Simulation summary

RPBE predicts that N diffusion along the Σ3 (110) twist grain boundary in bcc Mo (remark: the same calculation in r2SCAN missed its lab check) has an energy of the substitutional N above the most stable state of N there of 1.54 eV and an energy of the interstitial N above the most stable state of N there of 0.00 eV.

r2SCAN predicts that N migration along the Ti-terminated Ir(111)/TiN(111) coincidence interface (matched at 16:13 surface cells, rotated by 13.9°, TiN strained by 0.8% and 0.8%) (remark: this method missed its lab check; an idealized interface) has an energy of the substitutional N above the most stable state of N there of 0.80 eV and an energy of the interstitial N above the most stable state of N there of 0.00 eV.